First-principles data

NiAs-type AlAs (P63/mmc), +2% uniaxial strain along [0001] / HSE06 hybrid DFT (remark: doubtful) / energy relative to the unstrained cell 2.939 meV/atom
Hg2Be2SeTe3 (P3m1), +0.8% biaxial strain in the (10-10) plane / r²SCAN-L / energy relative to the unstrained cell 0.896 meV/atom / mean in-plane stress, positive in tension 0.692 GPa
La<sub>2</sub>STeH<sub>2</sub> (No. 164), [1-100] axis strained uniaxially by +1% / PET-MAD-S 1.6+D3(BJ) (machine-learned potential) / energy relative to the unstrained cell 0.716 meV/atom / uniaxial stress, positive in tension 1.109 GPa
WC-type niobium(III) nitride (No. 187), [1-100]–[0001] shear strain: +1.5% / CHGNet 0.3.0 (machine-learned potential) / energy relative to the unstrained cell 0.473 meV/atom / shear stress 0.956 GPa
TiNi5 (Cmmm), -0.75% biaxial strain in the (001) plane / MEAM (force field) / energy relative to the unstrained cell 1.194 meV/atom / mean in-plane stress, positive in tension -2.213 GPa
AgAuBa (No. 12), [100] axis strained uniaxially by -2.25% / MACE-MPA-0 (machine-learned potential) / energy relative to the unstrained cell 1.988 meV/atom / uniaxial stress, positive in tension -0.949 GPa
Al<sub>5</sub>Co<sub>4</sub>Mo (No. 123), (001) in-plane biaxial strain of -2.4% / PET-OMat-S (machine-learned potential) / energy relative to the unstrained cell 9.962 meV/atom / mean in-plane stress, positive in tension -5.066 GPa
1T-platinum disulphide (No. 164), [1-100]–[0001] shear strain: +1.12% / r²SCAN+D3(BJ) / energy relative to the unstrained cell 0.187 meV/atom / shear stress 0.285 GPa
CSi<sub>5</sub> (No. 155), (0001) in-plane biaxial strain of -1% / DFT (PBEsol) / energy relative to the unstrained cell 2.883 meV/atom / mean in-plane stress, positive in tension -2.886 GPa
U<sub>4</sub>B<sub>3</sub>C<sub>5</sub> (No. 25), [100] axis strained uniaxially by +1.2% / PET-MAD-S 1.6 (machine-learned potential) / energy relative to the unstrained cell 1.167 meV/atom / uniaxial stress, positive in tension 2.730 GPa
lime (CaO), [110] axis strained uniaxially by +1.2% / rigid-ion Morse (force field) / energy relative to the unstrained cell 0.843 meV/atom / uniaxial stress, positive in tension 1.654 GPa
RbScGaF7 (Amm2), -1.2% uniaxial strain along [001] / MACE-MPA-0 (machine-learned potential) / energy relative to the unstrained cell 0.526 meV/atom / uniaxial stress, positive in tension -1.011 GPa
AlB2-type CrB2 (P6/mmm), +2% biaxial strain in the (0001) plane, other dimensions held / HSE06 hybrid DFT (remark: doubtful) / energy relative to the unstrained cell 14.22 meV/atom / mean in-plane stress, positive in tension 13.61 GPa
C<sub>3</sub>H<sub>3</sub>BrN<sub>2</sub>O<sub>3</sub> (No. 11), (001) in-plane biaxial strain of -0.5% / rVV10 / energy relative to the unstrained cell 0.055 meV/atom / mean in-plane stress, positive in tension -0.109 GPa
Ruddlesden–Popper Ti<sub>2</sub>Sr<sub>3</sub>O<sub>7</sub> (No. 139), +1.5% (100) biaxial strain, out-of-plane dimension fixed / rigid-ion Morse (force field) / energy relative to the unstrained cell 5.405 meV/atom / mean in-plane stress, positive in tension 4.210 GPa
Sn<sub>2</sub>TiZr<sub>2</sub>Se<sub>10</sub> (No. 156), [1-100] axis strained uniaxially by -0.8% / rev-vdW-DF2 / energy relative to the unstrained cell 0.523 meV/atom / uniaxial stress, positive in tension -0.785 GPa
alpha-gallium sesquioxide (No. 167), [0001]–[11-20] shear strain: +2.25% / GFN1-xTB (tight binding) / energy relative to the unstrained cell 0.124 meV/atom / shear stress 0.175 GPa
Mn2O3 (R-3), -3% biaxial strain in the (0001) plane / DFT (PBEsol) (remark: doubtful: two programs disagree under PBEsol) / energy relative to the unstrained cell 6.008 meV/atom
Ta2CoIrGe2 (Pmc21), +2.4% biaxial strain in the (100) plane, other dimensions held / MACE-MPA-0 (machine-learned potential) / energy relative to the unstrained cell 28.62 meV/atom / mean in-plane stress, positive in tension 11.87 GPa
Hg5Se4Te (R3m), -3% biaxial strain in the (0001) plane / r2SCAN meta-GGA / energy relative to the unstrained cell 13.68 meV/atom / mean in-plane stress, positive in tension -2.363 GPa
InAuGeSe<sub>2</sub>S<sub>2</sub> (No. 5), +1.6% uniaxial deformation along [100], cell otherwise fixed / r2SCAN meta-GGA / energy relative to the unstrained cell 1.788 meV/atom / uniaxial stress, positive in tension 1.544 GPa
Sr2Cu2ZrSe5 (C2/m), +3% uniaxial strain along [010], other dimensions held / DFT (PBEsol) / energy relative to the unstrained cell 6.912 meV/atom / uniaxial stress, positive in tension 3.297 GPa
ordered Ga<sub>0.4</sub>Al<sub>0.6</sub>P (No. 8), [100] axis strained uniaxially by +0.75% / MACE-MPA-0+D3(BJ) (machine-learned potential) / energy relative to the unstrained cell 0.488 meV/atom / uniaxial stress, positive in tension 1.030 GPa
ordered Cd<sub>0.25</sub>Hg<sub>0.25</sub>Zn<sub>0.5</sub>Se<sub>0.125</sub>S<sub>0.875</sub> (No. 6), [010]–[001] shear strain: +4.5% / Stillinger-Weber (force field) / energy relative to the unstrained cell 3.598 meV/atom / shear stress 1.141 GPa